{"compound": "Ti₂Al₅Si", "space_group": "I-4m2", "method": "r2SCAN", "modulus of elasticity in shear [GPa]": 93, "Young's modulus E [GPa]": 221}
{"compound": "Li₄GdLuIn₂", "space_group": "P4/mmm", "method": "r2SCAN", "modulus of elasticity in shear [GPa]": 36.7, "Young's modulus E [GPa]": 87}
{"compound": "Ta3ReS6", "space_group": "P6322", "method": "r2SCAN", "modulus of elasticity in shear [GPa]": 94.2, "Young's modulus E [GPa]": 229}
{"compound": "L10 VRh", "method": "r2SCAN", "modulus of elasticity in shear [GPa]": 99, "Young's modulus E [GPa]": 263}
{"compound": "ScRuSn", "space_group": "P-62m", "method": "r2SCAN", "modulus of elasticity in shear [GPa]": 47, "Young's modulus E [GPa]": 126}
{"compound": "TlInI₂", "space_group": "Amm2", "method": "r²SCAN+rVV10", "modulus of elasticity in shear [GPa]": 9, "Young's modulus E [GPa]": 24}
{"compound": "ScVW2B6", "space_group": "Amm2", "method": "r2SCAN", "modulus of elasticity in shear [GPa]": 231.8, "Young's modulus E [GPa]": 549}
{"compound": "BaSbO₂(OH)₃", "space_group": "P-1", "method": "r²SCAN+rVV10", "modulus of elasticity in shear [GPa]": 26, "Young's modulus E [GPa]": 67}